Simulation summary

Nb$_{4}$Ta$_{3}$C$_{2}$N$_{5}$ in R3m, rhombohedral
functional: DFT-LDA
remark: doubtful: it includes the strain energy of another functional's geometry
heat of formation: -1.3 eV per atom

Sn$_{4}$AuNi$_{2}$ in R$\bar{3}$m, rhombohedral
functional: r²SCAN
heat of formation: -0.2 eV per atom

ordered In$_{0.8}$Al$_{0.2}$Sb in R$\bar{3}$m, rhombohedral
functional: r²SCAN
heat of formation: 0.0 eV per atom

Sn$_{2}$InPd$_{4}$Sb in Pmm2, orthorhombic
functional: GGA-PBEsol
heat of formation: -0.5 eV per atom

Cu$_{3}$AsSe$_{4}$ in Pmn2$_{1}$, orthorhombic
functional: GGA-PBEsol
heat of formation: -0.1 eV per atom
observed: Cu3AsSe4 (I-42m): formation enthalpy -157.2 kJ/mol (298 K, EMF)

GaLiPdBa in R3m, rhombohedral
functional: GGA-PBEsol
heat of formation: -0.5 eV per atom

MgAg3 in Pmmn
functional: PET-MAD-S 1.6 (machine-learned potential)
heat of formation: -0.1 eV per atom

ordered CeCoSn$_{0.5}$Ge$_{0.5}$H in P4mm, tetragonal
functional: r²SCAN
heat of formation: -0.5 eV per atom